PET-OMAD-S (machine-learned potential) run on NaCl-type gallium(III) arsenide finished: ΔE relative to the ZB phase = 263.6 meV atom⁻¹